First-principles data

## F3HLi4 in Pm-3m, neutral H monovacancy, 32-atom cell, from the pure elements
PBEsol+D3(BJ) results
formation enthalpy: 2.10 eV

## Ag3In9Ni2Pd in P3m1, neutral Ni monovacancy (next to 3 Ag and 8 In), 45-atom cell, from the pure elements
BEEF-vdW results
remark: doubtful: it includes the strain energy of another functional's geometry
formation enthalpy: 0.39 eV

## Ba5InPt2 in Fmmm, neutral Ba monovacancy (14-fold site), 32-atom cell, from the pure elements
PET-MAD-S 1.6 (machine-learned potential) results
formation enthalpy: 1.00 eV

## SeZn in R3m, neutral Se monovacancy (site 4 of 4), 32-atom cell, Se-rich
hybrid DFT (HSE06) results
remark: doubtful: it includes the strain energy of another functional's geometry
formation enthalpy: 3.77 eV

## CaMoN4Sr2 in Pmn21, neutral Sr self-interstitial, 32-atom cell, from the pure elements
DFT-PBEsol results
formation enthalpy: 2.13 eV

## BiInMg in F-43m, neutral In monovacancy, 24-atom cell, from the pure elements
SCAN results
remark: doubtful: it includes the strain energy of another functional's geometry
formation enthalpy: 0.67 eV

## TaNbW2S8 in P3m1, neutral W vacancy (site 1 of 2), 36-atom cell, from the pure elements
MACE-MPA-0 (machine-learned potential) results
remark: doubtful: it includes the strain energy of another functional's geometry
formation enthalpy: 4.82 eV

## Sc2ZnAl3 in Pmm2, neutral Zn vacancy, 36-atom cell, from the pure elements
SevenNet-l3i5 (machine-learned potential) results
formation enthalpy: 1.57 eV

## Mo4SSe5Te2 in P3m1, neutral Te monovacancy (site 2 of 2), 36-atom cell, from the pure elements
rev-vdW-DF2 results
formation enthalpy: 2.06 eV

## C49 Ge2Hf, neutral Hf monovacancy, 30-atom cell, Hf-rich
DFT-PBEsol results
formation enthalpy: 2.43 eV

## Ag4CuIn in P4/mmm, neutral Ag monovacancy (12-fold site), 24-atom cell, from the pure elements
DFT (LDA) results
remark: doubtful: it includes the strain energy of another functional's geometry
formation enthalpy: 0.80 eV

## Ca2Pt3Zn in R-3m, neutral Ca monovacancy, 24-atom cell, from the pure elements
PET-OMat-S (machine-learned potential) results
formation enthalpy: 1.90 eV

## C2Ge3Si7 in P3m1, neutral O interstitial, 36-atom cell, from the pure elements
DFT-PBEsol results
remark: doubtful: the cells may differ in a second way, such as a distortion that only some of them made, so their differences needn't come from the stated change
formation enthalpy: -3.20 eV

## AgPt6W in P4/mmm, neutral W monovacancy, 32-atom cell, from the pure elements
WC results
remark: doubtful: it includes the strain energy of another functional's geometry
formation enthalpy: 2.44 eV

## TaW8Mo3 in C2/m, neutral Ta-on-Mo antisite (next to 2 Mo and 6 W), 36-atom cell, from the pure elements
DFT (r2SCAN) results
formation enthalpy: -0.45 eV

## Ga3In3N8Sc2 in P3m1, neutral antisite Sc on the In sublattice (site 3 of 3), 48-atom cell, from the pure elements
DFT-PBEsol results
formation enthalpy: -3.53 eV

## FeGaPt2 in I4/mmm, neutral Pt monovacancy, 32-atom cell, from the pure elements
DFT-PBEsol results
formation enthalpy: 1.61 eV

## AlGa3Sb4 in C2221, neutral Ga monovacancy (site 1 of 2), 32-atom cell, from the pure elements
SevenNet-0 (machine-learned potential) results
formation enthalpy: 1.17 eV

## Ir3NiB3 in R-3, neutral Ni vacancy, 28-atom cell, from the pure elements
DFT-PBEsol results
formation enthalpy: 1.74 eV

## O12RuY6 in R-3, neutral O monovacancy (next to 1 Ru), 38-atom cell, from the pure elements
SevenNet-l3i5 (machine-learned potential) results
formation enthalpy: 1.62 eV

## Ag3Cu4 in P1, neutral antisite Ag on the Cu sublattice (next to 6 Ag and 5 Cu), 35-atom cell, Cu-rich
MACE-MPA-0 (machine-learned potential) results
formation enthalpy: -0.12 eV

## BaSe4SrTi in P21/m, neutral Ti monovacancy, 28-atom cell, from the pure elements
DFT-PBEsol results
formation enthalpy: 5.16 eV

## CsFeMo2O8 in P-3, neutral antisite Fe on the Mo sublattice, 36-atom cell, from the pure elements
r2SCAN+rVV10 results
remark: not the ground state
formation enthalpy: 5.47 eV

## Nb7Ru in I4/mmm, neutral Nb vacancy (site 1 of 3), 32-atom cell, Nb-rich
DFT-PBEsol results
formation enthalpy: 2.56 eV

## Co3RuSi8 in Fmmm, neutral antisite Si on the Co sublattice (site 2 of 2), 24-atom cell, from the pure elements
r2SCAN+rVV10 results
remark: doubtful: it includes the strain energy of another functional's geometry
formation enthalpy: 1.68 eV

## H3ILiN in P21, neutral H monovacancy (site 3 of 3), 24-atom cell, from the pure elements
DFT (LDA) results
remark: doubtful: it includes the strain energy of another functional's geometry
formation enthalpy: 3.08 eV

## Ag2MnAlS4 in I-4, neutral Ag vacancy (site 2 of 2), 32-atom cell, from the pure elements
DFT (LDA) results
remark: doubtful: it includes the strain energy of another functional's geometry
formation enthalpy: 1.24 eV

## CMo2N2Ta in P-6m2, neutral Mo monovacancy, 24-atom cell, from the pure elements
PET-OMat-S (machine-learned potential) results
formation enthalpy: 3.12 eV

## PtSe6Sn2 in P-31m, neutral F interstitial, 27-atom cell, from the pure elements
r2SCAN+rVV10 results
formation enthalpy: -0.93 eV

## Al3AuRh2Zr3 in P-62m, neutral antisite Au on the Zr sublattice, 27-atom cell, from the pure elements
WC results
remark: doubtful: it includes the strain energy of another functional's geometry
formation enthalpy: 1.56 eV

## Cl6IrMgRb in P312, neutral Cl monovacancy, 27-atom cell, from the pure elements
SevenNet-0 (machine-learned potential) results
formation enthalpy: 1.76 eV

## InN5Sc4 in R-3m, neutral N monovacancy (site 3 of 3), 30-atom cell, from the pure elements
DFT (r2SCAN) results
formation enthalpy: 2.55 eV